- LiFe2Pd3Al6 (space group P-3m1): DFT (LDA) K0 165 GPa
- Co3Fe2MnTa4Si2 (space group No. 38): DFT-r2SCAN K0 234 GPa
- ZrCa6Si4 (space group No. 215): DFT-r2SCAN magnetic moment 0.00 Bohr magnetons per atom
- AuSiNS (space group No. 7): r²SCAN+rVV10 formation energy -0.61 eV per atom
- NbZrBaSe5 (space group No. 12): DFT-r2SCAN (remark: the magnetic order is undecided) maximum magnetic moment on an individual atom 0.62 μB, μ_0M_s 0.05 T, abs(P(EF)) 81 %, energy gain of the FM state over the most stable alternative spin configuration 0.0 meV per magnetic atom
- Fe4C (space group Cmmm): DFT-r2SCAN computed band gap 0.00 eV
- Ni9ZrHf2 (space group No. 166): DFT-r2SCAN shear elastic modulus 89 GPa, Young modulus 232 GPa
- Nb2W3Mo4 (space group P-3m1): DFT-r2SCAN K0 267 GPa